DFT results

With DFT-PBEsol, we obtain for MgSc2Se2Te2 (space group P1) a V/N of 32 Å3/atom.

With rVV10, we obtain for Tl2O2ClI (space group No. 25) (+2.4% equibiaxial strain in (001)) a V/N of 25 Å3/atom.

Calculations on the Mn-Re-Ir compound MnReIr10 (space group No. 12) with MACE-MPA-0 (machine-learned potential) yield a B0 of 362 GPa.

With DFT-HSE06, we obtain for NbMo2Se2Te4 (space group No. 156) (-4.5% biaxial strain parallel to (0001), zero out-of-plane strain) a calculated bandgap of 0.0 eV.

Calculations on the Nb-Zn compound Nb5Zn (space group No. 189) (constrained to the Zr5Zn lattice) with DFT-r2SCAN (remark: without LO-TO splitting) yield a top zone-centre optical mode of 143 cm-1.

With TPSS, we obtain for FeCuN (iron copper nitride) (space group No. 129) (P = 8 GPa) a density of electronic states g(E) within roughly 0.2 eV on either side of the Fermi level of 0.955 states/eV per atom, a spin polarisation near the Fermi level of -45.01 % and a highest spin moment of any atom of 2.318 Bohr magnetons.

Calculations on Cs2SrH4 (cesium strontium hydride) (space group No. 139) with DFT-PBEsol (remark: without LO-TO splitting) yield a top zone-centre optical mode of 1097 cm-1.

With DFT-HSE06, we obtain for ordered RhCd0.5Hg1.5 (space group No. 65) (under uniaxial strain of +3% in the [010] direction, other dimensions fixed) a calculated bandgap of 0.0 eV.

Calculations on PdS2Cl6 (space group No. 2) (P = 1 GPa) with r2SCAN+D3(BJ) (remark: doubtful: it relaxed to a cell whose proportions differ from the given one's by over 8%) yield a calculated smallest valence-to-conduction band gap at the same k-point of 1.627 eV.

Calculations on Ca2FeCo3Si2P2 (space group No. 5) with DFT-r2SCAN (remark: without LO-TO splitting) yield a top zone-centre optical mode of 413 cm-1.

Calculations on Zn4SnTe5 (zinc tin telluride) (space group No. 166) with PET-MAD-S 1.6 (machine-learned potential) yield a V/N of 25 Å3/atom.

With DFT (LDA), we obtain for Nb2Pd2LiAg (space group Amm2) an E_f of 0.0 eV atom⁻¹.